Simulation summary

[HSE06-D3(BJ)//r²SCAN+rVV10] SiO2 (amorphous, F coverage 4.1 nm⁻²), etch step (*O)SiF3 + HF(g) → *OH + SiF4(g) (HF breaking the last Si-O back bond; once the site has reacted with 2 HF), Si site, reactant r(Si-F) = 1.56, 1.57, 1.57 Å and r(Si-O) = 1.60 Å, rupture of the 1.60 Å bond, A_cell = 1.45 nm² (remark: r2SCAN+rVV10 missed its lab check on barriers; one patch of a glass that a learned potential made; one site of one small amorphous model; the surface is metastable, as it has a lower form): reaction barrier measured from the adsorbed initial state = 1.17 eV, TS energy relative to isolated reactants = 0.82 eV, activation energy of the reverse reaction starting from the adsorbed products = 1.12 eV
[rev-vdW-DF2//r²SCAN+rVV10] amorphous Si3N4 with 4.3 NH2 and 4.3 NH per nm², etch step (*N)3Si(NH2) + HF(g) → (*N)2SiF(NH2) + *NH (HF breaking the Si-N back bond), at the Si that starts bonded to N at 1.73, N at 1.73, N at 1.79 and N at 1.79 Å, whose 1.79 Å bond breaks, 1.16 nm² cell (remark: r2SCAN+rVV10 missed its lab check on barriers; a higher saddle may lie on the way; its edge-sharing tetrahedra may be unusually reactive; one patch of a glass that a learned potential made; one site of one small amorphous model; the surface is metastable, as it has a lower form): reaction barrier measured from the adsorbed initial state = 0.86 eV, TS energy relative to isolated reactants = -0.11 eV
[HSE06-D3(BJ)//r²SCAN+rVV10 with a ωB97M-V cluster correction] (2×1)-reconstructed Si(001) slab with the remaining surface sites capped by H atoms, reaction GeH3SiH3(g) → GeH2SiH3* + H* (dissociative adsorption) at the two atoms of one dimer (bare Si and bare Si), simulation box cross-sectional area: 2.36 nm2 (remark: r2SCAN+rVV10 missed its lab check on barriers): ΔE‡ relative to the adsorbed reactants = 0.32 eV, TS energy relative to isolated reactants = -0.28 eV, barrier ΔE‡ to the back reaction = 2.52 eV, overall ΔE‡ (greatest rise from any state to any that follows it) = 0.32 eV
[RPBE//r²SCAN+rVV10] otherwise chlorine-covered germanium (001)-(2×1) surface, reaction Br* + H* → HBr(g) (recombinative desorption) at the two atoms of one dimer (Ge-Br and Ge-H), slab model with a 2.56 nm² lateral cell (remark: r2SCAN+rVV10 missed its lab check on barriers): activation energy E_a = 1.29 eV, reverse reaction barrier relative to the adsorbed product state = 0.09 eV, overall energy barrier including desorption (largest rise from any state to a later one) = 1.32 eV
[RPBE//r²SCAN+rVV10] clean Si(001)-2×1, reaction Ge2H6(g) → Ge2H5* + H* (dissociative adsorption) at the two atoms of one dimer (bare Ge and bare Ge), 2.36 nm² cell (remark: r2SCAN+rVV10 missed its lab check on barriers; a barrierless path may exist): activation energy with respect to the adsorbed reactant = 0.68 eV